{"compound": "P42/nmc HfO2(001) on Fm-3m LuN(100)", "method": "r²SCAN+rVV10 with HSE06 band edges", "valence band step from LuN to HfO2 [eV]": -3.57, "conduction band step from LuN to HfO2 [eV]": 1.67}
{"compound": "In0.1875Al0.125Ga0.6875As0.125P0.875–GaP0.875As0.125 heterointerface, (001) orientation, at the in-plane lattice constant of GaAs", "method": "HSE06 + spin-orbit coupling", "conduction band step from In0.1875Al0.125Ga0.6875As0.125P0.875 to GaP0.875As0.125 [eV]": -0.123, "valence band step from GaP0.875As0.125 to In0.1875Al0.125Ga0.6875As0.125P0.875 [eV]": -0.147, "calculated E_g(In0.1875Al0.125Ga0.6875As0.125P0.875) [eV]": 1.88, "calculated E_g(GaP0.875As0.125) [eV]": 1.61}
{"compound": "SrTe(100) (Fm-3m) on a SiC(100) (F-43m) substrate", "method": "r²SCAN+rVV10", "minimum interfacial distance [Å]": 2.18}
{"compound": "Al(100) (Fm-3m) on a Lu2Si2O7(110) (C2/m) substrate", "method": "r²SCAN+rVV10", "remark": "this method failed a lab check: work of separation", "work per unit area to separate the interface into two free surfaces [J/m^2]": 0.780}
{"compound": "R3m GeTe(11-20) on Cmc21 Y3GaO6(110)", "method": "r²SCAN+rVV10 with HSE06 band edges", "valence band step from Y3GaO6 to GeTe [eV]": 3.53, "conduction band step from Y3GaO6 to GeTe [eV]": -1.19}
{"compound": "MAB phase manganese aluminum boride", "space_group": "Cmmm", "method": "r²SCAN+rVV10", "ρ [g/cm³]": 5.54, "E_hull (compound itself excluded from the hull) [meV atom⁻¹]": -10, "cohesive energy E_c [eV/atom]": 5.07, "density of states at the Fermi energy [per eV per atom]": 0.36}
{"compound": "ZrW2(110) (Fd-3m)/GdAlO3(001) (Pnma) interface", "method": "r²SCAN+rVV10 with HSE06 band edges", "remark": "this method failed a lab check: a barrier's change between two metals on one substrate; 4f levels left out", "Schottky barrier height for electrons [eV]": 2.61, "Schottky barrier height for holes [eV]": 4.23}
{"compound": "Ti(0001) (P6_3/mmc) on a V3Sb(100) (Pm-3n) substrate", "method": "r²SCAN+rVV10", "work per unit area to separate the interface into two free surfaces [J/m^2]": 4.29, "minimum interfacial distance [Å]": 2.15, "work function difference (Ti minus V3Sb) [eV]": 1.11}